First-principles data

Compound  Case  Theory  Remark  Center–ligand internuclear distance R(V–N) [Å]  θ(N–V–N) [deg]
gaseous V(NH2)2⁻  quintet, anion of: diamidovanadium  ωB97X-D3(BJ)  a ground state's spin is unsure; the ion may have a lower form  1.986  144
gaseous V(NH2)3⁻  quartet, anion of: triamidovanadium  ωB97X-D3(BJ)  -  1.984  120